First-principles data

r2SCAN meta-GGA predicts that K2SiAs2 in Ibam has a net magnetic moment of 0.00 μB/atom.
r2SCAN+U predicts that LiMnSi₂O₆ in C2/c has a density of 3.45 g/cm³ and an energy above competing phases of 6 meV/atom.